triclinic K2Mo4O13 | r2SCAN | electron effective mass at 16° from the b axis: 7.9 m_0 | electron mass 15° off the [101] direction: 20 m_0
C30H28B2N2O4 (P-1) | r2SCAN+rVV10 | electron mass 18° off the [1−1−1] direction: 3.2 m_0 | electron mass 7° off the [111] direction: 8.5 m_0 | electron mass 7° off the [01−1] direction: 30 m_0
CeGaTe2 (P21/m, No. 11) | r2SCAN+rVV10 | effective mass of electrons along the crystallographic b axis: 1.1 m_0 | effective mass of electrons at an angle of 8° to the normal of the ab plane: 4.7 m_0 | me* (8° from [100]): 16 m_0
low-pressure BMg3N3 | r2SCAN | electron mass m* in the basal (ab) plane: 0.31 m_0 | electron effective mass along the c axis: 0.50 m_0
BiAs3S6 (P21/m) | r2SCAN+rVV10 | effective mass of electrons along the crystallographic b axis: 0.19 m_0 | conduction-band effective mass 4° off the bc-plane normal: 0.66 m_0 | me* (4° from [001]): 3.4 m_0
BaCu2Se2 (Fddd) | r2SCAN | electron effective mass along the c axis: 0.17 m_0 | me* along a: 0.21 m_0 | effective mass of electrons along the crystallographic b axis: 0.24 m_0
Ag2As3 (C2/m) | r2SCAN | conduction-band effective mass 18° off the bc-plane normal: 0.19 m_0 | me* (18° from [001]): 0.21 m_0 | effective mass of electrons along the crystallographic b axis: 1.1 m_0
Cs2I2ORb2 (I4/mmm, No. 139) | r2SCAN+rVV10 | electron mass m* in the basal (ab) plane: 0.35 m_0 | electron effective mass along the c axis: 0.41 m_0
CuGaO8S2 (C2/m, No. 12) | r2SCAN | effective mass of electrons along the crystallographic b axis: 0.45 m_0 | electron mass 2° off the [101] direction: 0.48 m_0 | electron mass 7° off the [10−1] direction: 0.85 m_0
Na2O4Te (Pbcn, No. 60) | r2SCAN | electron effective mass along the c axis: 0.44 m_0 | effective mass of electrons along the crystallographic b axis: 0.50 m_0 | me* along a: 0.74 m_0
GeIn3Na3O8 (R-3m, No. 166) | r2SCAN | electron mass m* in the basal (ab) plane: 0.30 m_0 | electron effective mass along the c axis: 0.43 m_0
Ba2CaSb2 (Ibam, No. 72) | r2SCAN+rVV10 | electron effective mass along the c axis: 0.25 m_0 | effective mass of electrons along the crystallographic b axis: 0.37 m_0 | me* along a: 0.76 m_0